DFT results

rhombohedral FeLiO6Pb2 [R3, #146] by DFT-HSE06 (remark: doubtful: the cells may be in different spin or electronic states, so their differences needn't come from the stated change) → density of states within about 0.4 eV of the Fermi energy 0.001 states/eV per atom, largest local magnetic moment (spin contribution) 4.108 Bohr magnetons
orthorhombic AsCoMg [Pnma, #62] by DFT-r2SCAN → lattice parameter a 6.420 Å, lattice parameter b 3.929 Å, c-axis lattice parameter 6.868 Å, volumetric mass density 6.064 g/cm³, average nearest-neighbor distance ⟨dNN⟩ 2.472 Å, shortest nearest-neighbor distance 2.346 Å
tetragonal CoGa2Ir(110) [P4/mmm, #123], 4.2 Å thick layer by DFT (LDA) → computed band gap Eg 0.00 eV
orthorhombic In3Ir2RhTi2Zr [Amm2, #38] by DFT-r2SCAN → average nearest-neighbor distance around Ti (CN = 13) 2.976 Å
Al3Ge2Sc2, film, in (100) orientation,, about 10 Å thick, orientation given in the ordered crystal's axes, with indium in place of the outermost aluminum by DFT-HSE06 → computed band gap Eg 0.00 eV
triclinic CuF11NaZr2 [P-1, #2], Ar_i (q = 0), 30 atoms per supercell, pure elements as reference by DFT-r2SCAN → E_form 1.56 eV
La5PAs4 [Immm] by vdW-DF3-opt1 → density of states within about 0.2 eV of the Fermi energy 0.095 states/eV per atom
monoclinic ordered ZnGeP1.5As0.5 [C2, #5] by DFT-PBEsol → ΔEf -0.19 eV/atom